First-principles data

r²SCAN run on SnO2 (P4_2/mnm), rutile structure, uniaxial tensile stress along [100] finished: ΔV/V0 at 1% tensile strain = 0.3 %, ΔV/V0 at 2.5% tensile strain = 0.6 %, ΔV/V0 at 5% tensile strain = 1.2 %, ΔV/V0 at 7.5% tensile strain = 1.8 %, ΔV/V0 at 10% tensile strain = 2.3 %, ΔV/V0 at 12.5% tensile strain = 2.9 %
optB88-vdW//rev-vdW-DF2 run on Co(CO)3(NO)* → Co(CO)3* + NO* on H-precovered, Si-terminated CoSi2(111) (8.1 H/nm²), cell cross-section 1.12 nm^2 (remark: the same calculation in rev-vdW-DF2 missed its lab check on clean surfaces' barriers; counts from the reactant's rearranged layer; the top may be too high, as its layer is in a higher form than the reactant's; the clean surface's value is doubtful; DFT didn't follow the whole path; it binds differently on the clean surface) finished: ETS(covered) − ETS(clean), both relative to the gas phase = -0.16 eV
optB88-vdW//rev-vdW-DF2 run on dissociation of adsorbed HCOOH into adsorbed CHOH and O on Ru(10-15) with 1.8 preadsorbed Cp ligands per nm², cell cross-section 1.69 nm^2 (remark: the same calculation in rev-vdW-DF2 missed its lab check on clean surfaces' barriers; the clean surface was searched harder than the layer; the clean surface's cell may differ in width) finished: ETS(covered) − ETS(clean), both relative to the gas phase = 0.11 eV
r²SCAN run on Pt at an W site in a-W4N, site average (remark: a learned potential made the glass) finished: Bader charge on the Pt atom = -1.22 e, volume enclosed by the zero-flux surfaces around Pt = 19.3 Å³, μ(Pt) = 0 μ_B, d_min(Pt–X), X = any neighbouring atom = 2.50 Å
DD-PBE0 on HSE06 geometries run on 4H-SiC (P6_3mc), (C_Si + Sc_Si) complex, 4H polytype, charge 0, spin 1/2, on the hexagonal site of Si and the quasi-cubic site of Si, about Cs symmetry, nucleus: C with 3 Si at 1.86 to 1.87 Å, with the most spin finished: ¹³C Fermi contact term a = 80.8 MHz, dipolar part of the ¹³C hyperfine interaction, (A∥ − A_iso)/2 = 59.1 MHz, Voronoi spin population of the atom = 0.668 electrons
ωB97M-V/SMD//B3LYP-D4 run on Ga–P oxidation by H2O2(aq) in GaP modeled as the Ga(OH)2(H2O)-PH2 cluster, 6 additional explicit water molecules, 1 M etchant, stepwise oxidation (remark: this method missed its lab check; probably too high, as this functional overestimates saddles with a long O-O bond; includes the metal's uptake of water; the metal may hold too few waters) finished: electronic energy of the third transition state relative to the separated reactants (P-O forms, Ga-P breaks, O-O breaks and H transfer) = 37.6 kJ/mol
B3LYP-D4/C-PCM run on first transition state in the aqueous cleavage of the Si-H bond of Si(OH)-H on an edge of a ten-atom cage cut from silicon and capped with H, as on a (100) face (a cluster model of silicon) by HF with H3O⁺, 3 further explicit waters, etchant at 1 mol/L, its parts already together, associative path; at this point: Si-F forms and H transfer finished: length of the Si–H bond to the leaving group = 1.475 Å, modulus of the imaginary frequency ωi = 174 cm⁻¹, forming Si–F bond distance = 2.291 Å, angle between the incoming and leaving groups at the reaction center = 78 degrees
DD-PBE0 on HSE06 geometries run on zinc-blende GaAs (F-43m), B on Ga's site next to Ga on As's site, charge +1, spin 1/2, about Cs symmetry, nucleus: B with 1 Ga at 2.09 Å and 3 As at 2.14 to 2.16 Å, part of the defect, 2.09 Å from the atom with the most spin (remark: probably depends on the cell's size) finished: isotropic ¹¹B hyperfine coupling constant = -9.02 MHz, ¹¹B anisotropic hyperfine constant b (A∥ = a + 2b) = -0.28 MHz, ¹¹B quadrupolar coupling constant CQ = -0.95 MHz, Voronoi spin population of the atom = -0.003 electrons
r2SCAN+rVV10 run on Re/1T-HfS2 monolayer with one upper-face S monovacancy (one Re atom, no substrate), landing site when arriving from above (remark: this method missed its lab check) finished: z coordinate relative to the sheet's mid-plane = 1.65 Å
transition-state theory on PBEsol run on single tantalum adatom at a close-packed step of Nb(110) (remark: the same calculation in r2SCAN+rVV10 missed its lab check on barriers) finished: k_hop,down per path (T = 25 °C) = 3.1e-19 s⁻¹, k_hop,down per path (T = 100 °C) = 4.7e-13 s⁻¹, k_hop,down per path (T = 250 °C) = 5.2e-06 s⁻¹, k_hop,down per path (T = 400 °C) = 0.042 s⁻¹
r²SCAN run on amorphous In-Ga-Zn oxide (In:Ga:Zn = 1:1:4), Zn atom (bonded to 4 O; to 5 O without the defect; 2.18 Å from the defect) at an O vacancy (charge 0; the missing O was bonded to 2 In and 2 Zn; nearest metals In at 1.5 Å, Zn at 1.8 Å, Zn at 2.2 Å, Ga at 3.0 Å and In at 3.1 Å) (remark: such values missed their lab check; a learned potential made the glass) finished: nuclear quadrupole coupling constant C_Q of ⁶⁷Zn = -7.1 MHz, quadrupolar asymmetry = 0.67
HSE06 ΔSCF on r2SCAN+rVV10 geometries run on hydroxyl-terminated beta-Ga2O3 (010) surface carrying 5.8 OH/nm² at terminal sites and 5.8 OH/nm² at bridging sites, surface O atom (bonded to 2 H and Ga; 0.1 Å below the adsorbate-free surface's top heavy atom) beside intact adsorbed MoF6, θ = 0.73 nm⁻² (remark: its lab check passed, but had no case like this; at best metastable, as a reacted form is lower; a bond of the surface opens) finished: binding energy Eb of the oxygen 1s level with respect to the vacuum level of the surface without adsorbates (calibrated to one measured line) = 539.76 eV, O 1s core-level shift with respect to the substrate line = 4.01 eV
r²SCAN run on a-InGaZnO (In:Ga:Zn = 10:1:1), O atom (bonded to 3 In and 1 Zn; 3.30 Å from the defect) at interstitial H (charge +1; as a hydroxyl; nearest metals Zn at 2.5 Å, In at 2.7 Å, In at 2.8 Å, In at 2.8 Å and In at 3.4 Å) (remark: not checked against measurements; a learned potential made the glass; without the cell's charged background, about 0.2 eV higher per unit of positive charge; with the core hole its sign may differ) finished: O 1s binding energy shift without final-state effects, relative to the O average in the defect-free film = 0.06 eV, change in the atom's initial-state O 1s binding energy on introducing the defect = -0.04 eV
RPBE//r2SCAN+rVV10 run on initially bare GaN(10-10), after replacing 2.0 N per nm² by 3 F each, removal of one surface atom as GaF3(g), 0.99 nm² cell (remark: not checked against measurements; an upper bound) finished: removal energy at the easiest site found, with any ligands taken from the surface = 3.08 eV
rev-vdW-DF2//r2SCAN+rVV10 run on amorphous SiO2 bearing 1.4 free OH groups per nm², ligand transfer O* + TaF5 → O-TaF4* + F*, which hands F to a top Si atom (originally bonded to 4 O), 1.45 nm^2 surface supercell (remark: not checked against measurements; one patch of a glass that a learned potential made; other bonds change too; the site is in a strained three-membered ring; the surface is metastable, as it has a lower form) finished: energy of reaction, separated reactants to product = -1.92 eV
r2SCAN+rVV10 run on O vacancy near the interface of amorphous Al2O3 on monolayer MoS2, 6.2 Å deep in amorphous Al2O3 from interface 1, site coordinated to 3 Al, EF = 0 measured from the VBM of 1L MoS2, molecular O2 reference (remark: one site in one model; a nearby site is lower; a lower state of another sort isn't counted; includes a wider rearrangement of the stack; not converged with the cell's size; a lower structure may be missing; not checked against measurements) finished: E^f (q = +2) = 1.87 eV
r2SCAN+rVV10//rev-vdW-DF2 run on H* on Ir(100) (remark: the same calculation in rev-vdW-DF2 missed its lab check) finished: energy of formation from H2(g) = -0.79 eV
r²SCAN run on a-InGaO (In:Ga = 3:1), In atom (bonded to 5 O; to 6 O without the defect; 2.23 Å from the defect) at an O vacancy (charge 0; the missing O was bonded to 4 In; nearest metals In at 1.7 Å, In at 2.2 Å, In at 2.4 Å, In at 2.8 Å and In at 3.3 Å) (remark: such values missed their lab check, which had only other elements; a learned potential made the glass; it may ionize in a larger cell) finished: ¹¹⁵In quadrupole coupling C_Q (eQV_zz/h) = 182 MHz, quadrupolar asymmetry = 0.66
r²SCAN run on a-InGaZnO (In:Ga:Zn = 2:1:2), O atom (bonded to 1 In and 2 Zn; to 2 In and 2 Zn without the defect; 3.03 Å from the defect) at interstitial H (charge -1; as H on metal; nearest metals Zn at 1.6 Å, In at 1.9 Å, Ga at 3.4 Å, Zn at 3.5 Å and Zn at 3.5 Å) (remark: such values missed their lab check; a learned potential made the glass; usually not the lowest form at this charge; the sign means little, as η is near 1) finished: C_Q(¹⁷O) = 3.82 MHz, quadrupolar asymmetry = 0.91
transition-state theory on HSE06-D3(BJ)//r2SCAN+rVV10 with a ωB97M-V cluster correction run on Ge(100)-(2×1), with one Br on each dimer atom, etch step (*Ge)2(*GeBr)GeBr + MeOH(g) → (*Ge)2(*GeBr)Ge(OCH3) + HBr(g) (MeOH replacing Br), 1.28 nm² cell (remark: r2SCAN+rVV10 missed its lab check on barriers; the saddle may be that of another motion) finished: log10 of the reaction rate per free site in s⁻¹ from the gas phase at 1 Torr and 25 °C = -13.5, log10 of the reaction rate per free site in s⁻¹ from the gas phase at 1 Torr and 250 °C = -7.4, log10 of the reaction rate per free site in s⁻¹ from the gas phase at 1 Torr and 600 °C = -3.9, log10 k (k in s⁻¹, reaction from the adsorbed state, 25 °C) = -7.0, log10 k (k in s⁻¹, reaction from the adsorbed state, 250 °C) = 0.2
r2SCAN with semicore states run on a-InGaZnO (In:Ga:Zn = 4:1:1), O atom (bonded to 2 In and 1 Zn at 2.06 to 2.20 Å), quenched, defect-free, sample ID 7 (remark: such values missed their lab check; a learned potential made the glass) finished: C_Q(¹⁷O) = -3.14 MHz
HSE06 on r2SCAN geometries run on a-InGaZnO (In:Ga:Zn = 2:3:1), In atom (with a share of the trapped electrons; neighbours O at 2.31, 2.39, 2.41 and 2.45 Å; nearest metal Ga at 3.32 Å; 2.78 Å from the defect) at interstitial H (charge -1; as a hydroxyl; nearest metals Zn at 2.4 Å, Ga at 2.6 Å, In at 2.7 Å, In at 2.8 Å and Ga at 3.0 Å) (remark: such values missed their lab check, which had only other elements; a learned potential made the glass; it may ionize in a larger cell; metals trap two of the electrons, and in HSE06 such forms are almost never as stable as charge +1) finished: ¹¹⁵In quadrupole coupling C_Q (eQV_zz/h) = 147 MHz, quadrupolar asymmetry = 0.60
r2SCAN on r2SCAN+rVV10 geometries run on bare amorphous HfO2, C atom (in C5H7O2; bonded to O and 2 C; one of 2 alike) of reacted acetylacetone (enol) (split into C5H7O2 (on Hf) and H (on O)), coverage 0.84 per nm² (remark: one small patch, and a learned potential made the glass; other products may be lower) finished: Bader charge on C in the ground state = 0.70 e
r2SCAN on HSE06 geometries run on bixbyite In2O3 (Ia-3), (Mo_In + F_i) complex, charge 0, spin 1, on the In site with 6 O at a mean 2.19 Å, about C1 symmetry, nucleus: In with 6 O at 2.13 to 2.25 Å, 3.34 Å from the atom with the most spin (remark: rough, as it's sensitive to the k-mesh; the isotropic part lacks core polarization) finished: A_iso(¹¹⁵In) = 153 MHz, ¹¹⁵In dipolar hyperfine coupling T (A∥ = A_iso + 2T) = 2.39 MHz
HSE06 run on silicon dangling bond back-bonded to three nitrogen atoms near the interface of Si3N4 with the (1-100) surface of GaN, 5.0 Å into the amorphous Si3N4 from interface 2, Fermi level at the VBM of GaN, against H2 molecules (remark: one site in one model; not checked against measurements) finished: formation energy of the charge state +1 defect from the hydrogen-passivated site = -2.10 eV, formation energy of the charge state 0 defect from the hydrogen-passivated site = 1.49 eV, formation energy of the charge state -1 defect from the hydrogen-passivated site = 4.90 eV
r2SCAN with semicore states run on a-InGaO (In:Ga = 1:5), Ga atom (bonded to 4 O at 1.86 to 1.92 Å), quenched, defect-free, sample ID 8 (remark: such values missed their lab check; a learned potential made the glass) finished: nuclear quadrupole coupling constant C_Q of ⁷¹Ga = -12.2 MHz
DLPNO-CCSD(T)/CBS//B3LYP-D4 plus ωB97M-V/SMD solvation run on splitting of the germanium–oxygen bond of Ge(OH)3-OSiH3, a cluster mimicking the oxide formed from SiGe, by a water molecule in aqueous solution, 1 further explicit water, in pure water, an alternative to the lowest path found, associative path (remark: this method missed its lab check) finished: Gibbs free energy barrier at 25 °C (largest rise from the reactants or any preceding minimum) = 98.1 kJ mol⁻¹
r2SCAN on HSE06 geometries run on β-Si3N4, (Hf_Si + Mg_Si) complex, charge -1, spin 1/2, about Cs symmetry, nucleus: N with 1 Si at 1.69 Å, 1 Hf at 1.98 Å and 1 Mg at 2.01 Å, with the most spin finished: quadrupolar coupling constant CQ for nitrogen-14 = 5.33 MHz, Voronoi spin population of the atom = 0.691 electrons
r2SCAN on HSE06 geometries run on hexagonal La2O3 (P-3m1), (Si_La + O_i) complex, charge +2, spin 1/2, about Cs symmetry, nucleus: La with 8 O at 2.31 to 3.20 Å, 2.59 Å from the atom with the most spin, mean of 2 alike (remark: the isotropic part lacks core polarization) finished: A_iso(¹³⁹La) = -5.86 MHz, lanthanum-139 axial hyperfine parameter b (with A∥ = a + 2b) = 3.14 MHz
rev-vdW-DF2 run on reaction Sc(Me-amd)3* → Sc(Me-amd)2* + Me-amd* on Al/Sc-terminated Al3Sc(111) precovered with 6.9 H per nm², 2.03 nm² cell, Me-amd: N,N'-dimethylacetamidinate (remark: this method missed its lab check on clean surfaces' barriers; the layer rearranges into a higher form than its reference, and a lower one may exist; the search may have missed a lower arrangement of the layer; it binds differently on the clean surface) finished: ETS(covered) − ETS(clean), both relative to the gas phase = 0.77 eV
G0W0@ωB97X-D3(BJ)//ωB97X-D3(BJ) run on gaseous IrBr3, name: iridium tribromide (remark: not checked against measurements) finished: electron binding energy of occupied level 1, numbered downward from the highest with degenerate levels taken together = 9.1 eV, electron binding energy of occupied level 2, numbered downward from the highest with degenerate levels taken together = 9.5 eV, electron binding energy of occupied level 3, numbered downward from the highest with degenerate levels taken together = 9.6 eV, electron binding energy of occupied level 4, numbered downward from the highest with degenerate levels taken together = 9.8 eV, electron binding energy of occupied level 5, numbered downward from the highest with degenerate levels taken together = 10.2 eV, electron binding energy of occupied level 6, numbered downward from the highest with degenerate levels taken together = 10.4 eV
r²SCAN run on amorphous In-Ga-Zn oxide (In:Ga:Zn = 1:2:1), O atom (bonded to 2 In and 2 Zn; 2.87 Å from the defect) at an O vacancy holding two H (charge 0; as two H on metals; the missing O was bonded to 2 Ga and 1 Zn; nearest metals Zn at 1.7 Å, Ga at 1.9 Å, Ga at 2.1 Å, Ga at 3.1 Å and Zn at 3.3 Å) (remark: such values missed their lab check; a learned potential made the glass) finished: C_Q(¹⁷O) = 4.11 MHz, quadrupolar asymmetry = 0.43